Computed values

Compound & Symmetry & Method & Computed direct gap E$_g$,dir [eV] \\
\hline
BaBeGeO$_4$ & Cm & HSE06 & 5.878 \\